First-principles data

Formula & Space group & System & Functional & Result \\
\hline
YPd2Al & #194 & sheared by +1.12% between the [11-20] and [1-100] axes & HSE03 & near-Fermi-level density of states (DOS, window half-width ≈ 0.2 eV) 0.484 states/eV per atom; strain energy 0.123 meV/atom; shear stress 0.261 GPa \\
GaSnO2 & #166 & - & SOGGA & near-Fermi-level density of states (DOS, window half-width ≈ 0.2 eV) 0.104 states/eV per atom \\